First-principles data

With r2SCAN meta-GGA, we obtain for the Al-doped Σ9 (114)[1-10] symmetric tilt grain boundary in fcc Rh (replacing Rh, 3.26 solute atoms per nm²) a shortest Al-Rh contact of 2.46 Å, a min. Al-Al interatomic distance, d_min of 2.69 Å, a Bader charge of the Al solute of 2.09 e and a grain boundary expansion relative to the clean boundary, measured along the boundary normal of -0.03 Å.